DFT results

| Crystal | System | Theory | Remark | Stable charge with the Fermi level at the VBM of Si [e] | Stable charge with the Fermi level at the CBM of Si [e] |
|---|---|---|---|---|---|
| an O vacancy near the interface of Hf0.5Zr0.5O2/SiO2 on Si(001) | 0.1 Å into the amorphous SiO2 from interface 2, the first interface of SiO2 with Hf0.5Zr0.5O2, at a site bonded to 1 Hf + 1 Si + 1 Zr | r²SCAN | one site in one model; shallow levels aren't counted | 2 | 0.00 |